DFT results

formula & space group & functional & result \\
\hline
yttrium pentaphosphate (YP$_5$O$_{14}$) & Pnma & r2SCAN meta-GGA & ρ$_{calc}$ 3.11 g/cc; ΔE vs. competing phases -20 meV atom⁻¹; E$_{coh}$ per atom 5.58 eV atom⁻¹ \\
Co2DyGe2 & No. 139 & r2SCAN meta-GGA & ρ$_{calc}$ 9.01 g/cc; ΔE vs. competing phases -66 meV atom⁻¹; DOS(E$_F$) 0.49 per eV per atom \\
CaLa$_2$C & P$\bar{3}$m1 & r2SCAN meta-GGA & ρ$_{calc}$ 4.30 g/cc; E$_{coh}$ per atom 4.53 eV atom⁻¹ \\
CaMn$_2$SnO$_6$ & P2$_1$ & r²SCAN+U & ρ$_{calc}$ 5.52 g/cc; ΔE vs. competing phases 97 meV atom⁻¹ \\
VB$_2$O$_4$ & P2$_1$/c & r²SCAN+U+rVV10 & ρ$_{calc}$ 3.91 g/cc; ΔE vs. competing phases 58 meV atom⁻¹ \\
Er$_3$Fe$_4$Ge$_4$ & Immm & r2SCAN meta-GGA & ρ$_{calc}$ 8.89 g/cc; ΔE vs. competing phases 32 meV atom⁻¹; DOS(E$_F$) 0.54 per eV per atom \\
CsHoO$_2$ & P6$_3$/mmc & r2SCAN meta-GGA & ρ$_{calc}$ 7.53 g/cc; ΔE vs. competing phases -28 meV atom⁻¹ \\
Ba$_2$HgSe$_3$ & Pnma & r²SCAN+rVV10 & ρ$_{calc}$ 6.33 g/cc; ΔE vs. competing phases -5 meV atom⁻¹; E$_{coh}$ per atom 3.92 eV atom⁻¹ \\
Co$_4$GeB & Pnma & r2SCAN meta-GGA & ρ$_{calc}$ 8.60 g/cc; ΔE vs. competing phases 83 meV atom⁻¹; E$_{coh}$ per atom 4.88 eV atom⁻¹; DOS(E$_F$) 0.49 per eV per atom \\
Mo2CoB2 & Immm & r2SCAN meta-GGA & ρ$_{calc}$ 8.93 g/cc; ΔE vs. competing phases -8 meV atom⁻¹; E$_{coh}$ per atom 6.11 eV atom⁻¹; DOS(E$_F$) 0.52 per eV per atom \\
Zn$_2$Al$_2$S$_5$ & C2 & r2SCAN meta-GGA & ρ$_{calc}$ 3.07 g/cc; ΔE vs. competing phases 24 meV atom⁻¹; E$_{coh}$ per atom 3.89 eV atom⁻¹ \\
NiZn3 & I4/mmm & r2SCAN meta-GGA & ρ$_{calc}$ 8.42 g/cc; ΔE vs. competing phases 33 meV atom⁻¹; E$_{coh}$ per atom 2.44 eV atom⁻¹; DOS(E$_F$) 0.26 per eV per atom \\
RaMnPF & P4/nmm & r2SCAN meta-GGA & ρ$_{calc}$ 6.25 g/cc; ΔE vs. competing phases -5 meV atom⁻¹; E$_{coh}$ per atom 4.40 eV atom⁻¹ \\
MgFe2Mo2O8Cl2 & C2/m & r2SCAN meta-GGA & ρ$_{calc}$ 3.56 g/cc; ΔE vs. competing phases 26 meV atom⁻¹; E$_{coh}$ per atom 5.14 eV atom⁻¹ \\
MnTa$_3$S$_6$ & P6$_3$22 & r²SCAN+rVV10 & ρ$_{calc}$ 7.29 g/cc; ΔE vs. competing phases -34 meV atom⁻¹; E$_{coh}$ per atom 5.99 eV atom⁻¹; DOS(E$_F$) 0.27 per eV per atom \\
Ca4GdBi3 & P-31m & r2SCAN meta-GGA & ρ$_{calc}$ 6.10 g/cc; ΔE vs. competing phases 55 meV atom⁻¹; E$_{coh}$ per atom 3.36 eV atom⁻¹; DOS(E$_F$) 0.25 per eV per atom \\
spinel Y$_2$MgSe$_4$ & - & r2SCAN meta-GGA & ρ$_{calc}$ 4.37 g/cc; ΔE vs. competing phases 2 meV atom⁻¹; E$_{coh}$ per atom 4.85 eV atom⁻¹ \\
Sn$_3$S$_2$Cl$_2$ & C2/m & optB86b-vdW & ρ$_{calc}$ 4.31 g/cc; ΔE vs. competing phases 49 meV atom⁻¹ \\
Ho2Ni5B4 & C2/m & r2SCAN meta-GGA & ρ$_{calc}$ 8.65 g/cc; ΔE vs. competing phases 29 meV atom⁻¹; DOS(E$_F$) 0.44 per eV per atom \\
Pt$_5$HgP & P4/mmm & r2SCAN meta-GGA & ρ$_{calc}$ 17.99 g/cc; ΔE vs. competing phases -4 meV atom⁻¹; E$_{coh}$ per atom 4.84 eV atom⁻¹; DOS(E$_F$) 0.39 per eV per atom \\
ZnAlON & P3m1 & r2SCAN meta-GGA & ρ$_{calc}$ 4.63 g/cc; ΔE vs. competing phases 6 meV atom⁻¹; E$_{coh}$ per atom 4.86 eV atom⁻¹ \\
Ag$_2$CdSiS$_4$ & I$\bar{4}$2m & r2SCAN meta-GGA & ρ$_{calc}$ 4.51 g/cc; ΔE vs. competing phases 14 meV atom⁻¹ \\
Ba3TeO4Br2 & Amm2 & r2SCAN meta-GGA & ρ$_{calc}$ 5.21 g/cc; ΔE vs. competing phases 15 meV atom⁻¹; E$_{coh}$ per atom 4.68 eV atom⁻¹ \\
ordered Rb$_{1.5}$Na$_{0.5}$CrO$_4$ & P$\bar{3}$m1 & r2SCAN meta-GGA & ρ$_{calc}$ 3.57 g/cc; ΔE vs. competing phases -9 meV atom⁻¹; E$_{coh}$ per atom 4.50 eV atom⁻¹ \\